Calculated properties

- alpha-quartz silicon dioxide, Ir at an interstitial site (Ir(i)), total magnetic moment 1 μB for q = 0 and 0 μB for q = -1: DD-r²SCAN (remark: such values missed their lab check) vertical PL energy, conduction band electron captured by the defect at q = 0 1.97 eV, vertical defect-to-conduction-band transition energy, initial charge -1 4.64 eV, photon energy of vertical emission on hole capture at charge -1, if radiative 5.94 eV, E_opt (vertical), hole photoionization to the valence band from charge 0 8.61 eV